DFT results

* LaAg2Bi2 intermetallic [P4/nmm], (001)-oriented surface: the study of adsorption in HSE06 (starting from r2SCAN's structures) adsorption energy of H by HSE06 -0.11 eV, adsorption energy of S by HSE06 -0.43 eV, adsorption energy of H less that of S by HSE06 0.32 eV
* ScZr2Sb (scandium zirconium antimonide) [Cmcm]: derived from r2SCAN+rVV10, and from the RPA on the lowest face (on RPBE's orbitals, with r2SCAN+rVV10's relaxation) ratio of shear modulus times atomic spacing to surface energy by the RPA 11.8
* CdTi2O5 (cadmium titanium oxide) [Cmcm]: TASK calculated excess of the least direct gap over the band gap in TASK 0.10 eV
* Hf5Al3C [P63/mcm]: r2SCAN+rVV10 density 10.17 g/cm³, energy above competing phases 74 meV/atom, cohesive energy 6.35 eV/atom, states at Fermi level 0.67 per eV per atom
* rock salt MgO: r2SCAN+rVV10 hole self-trapping energy 0.31 eV, depth of the self-trapped hole's level 1.06 eV
* Sc4Sb3Se [Cmmm]: GGA-PBEsol volume 23.3 Å³/atom
* M'-YTaO4, Zr_Ta defect: the study of a defect (r2SCAN, against HSE06's band edges, with one trapped carrier's self-interaction removed) defect's formation energy in mid-gap, under the growth that favours it -0.16 eV
* KLuGe2O6 [C2/c]: Slack's formula on r2SCAN+rVV10's elastic constants lattice thermal conductivity at 300 K by Slack's formula 3.9 W/(m K)